| Formula | System | Functional | Remark | Result |
|---|---|---|---|---|
| gas-phase dissociation C2F5CH=CH2⁺ → CH2CHCF2⁺ + CF3 | parent molecule: 3,3,4,4,4-pentafluoro-1-butene | ωB97M-V//ωB97X-D3(BJ) | not checked against measurements | energy change on dissociation at 0 K 0.43 eV |
| amorphous ternary oxide containing indium and zinc in a mole ratio of 1 to 2 | In atom (neighbours O at 2.11, 2.13, 2.13, 2.19, 2.19 and 2.52 Å; nearest metal Zn at 3.09 Å; 3.36 Å from the defect) at interstitial H (charge 0; as H on metal; nearest metals Zn at 1.7 Å, In at 2.4 Å, Zn at 2.8 Å, In at 2.9 Å and Zn at 3.1 Å) | HSE06 on r²SCAN geometries | a learned potential made the glass; the structure isn't a minimum in HSE06; this form is never the stable one in HSE06 | s-projected atomic spin population (PAW sphere) -0.001 electrons; p-orbital spin population in the atom's PAW sphere -0.002 electrons; local d spin magnetization in the PAW sphere 0.000 electrons |
| neutral Y atom interacting with a neutral Bi atom in vacuum | unrestricted formalism, lowest electronic state obtained | scalar-relativistic r²SCAN | - | N↑ − N↓ at 1.4 Å separation 2; N↑ − N↓ at 1.5 Å separation 2; N↑ − N↓ at 1.6 Å separation 2; N↑ − N↓ at 2.2 Å separation 0.00; N↑ − N↓ at 2.4 Å separation 0.00; N↑ − N↓ at 2.6 Å separation 0.00 |
| bare Ru(0001) | reaction Ru(EtCp)2 → C14H17Ru* + H* (by C-H scission; Ru(EtCp)2 = bis(ethylcyclopentadienyl)ruthenium) at a full inhibitor layer of benzaldehyde (bound by benzaldehyde → C7H5O* + ½ H2; 2.5 per nm²), less one molecule per cell,, 1.57 nm² cell, gas at 10 Pa | transition-state theory on r²SCAN+rVV10 | not checked against measurements; with estimated vibrations | activation energy of the reaction from the adsorbed state, from the local Arrhenius slope at 250 °C 0.28 eV; log10 A (s⁻¹), reaction from the adsorbed state, 250 °C 12.8; decadic logarithm of the rate coefficient in s⁻¹ for reaction out of the adsorbed state at 250 °C 10.2; log kb (base 10, backward reaction, s⁻¹) at 250 °C 8.3; log10 γ (γ = reaction probability per collision) at 250 °C 0.0 |